Compound  Space group  System  Method  Remark  Result
sapphire (Al<sub>2</sub>O<sub>3</sub>)  -  Si-for-Al substitution, 0 charge state, S = 1/2, symmetry close to C3  r2SCAN on HSE06 geometries  this charge is never the stable one  spin population summed over all Al atoms 0.04 electrons; spin population summed over all O atoms 0.45 electrons; spin population summed over all Si atoms 0.52 electrons
wurtzite AlN  P63mc  Cl on N's site, charge -1, spin 1/2, about Cs symmetry  HSE06 hybrid DFT  -  spin population summed over all Al atoms 0.67 electrons; spin population summed over all Cl atoms 0.07 electrons; spin population summed over all N atoms 0.26 electrons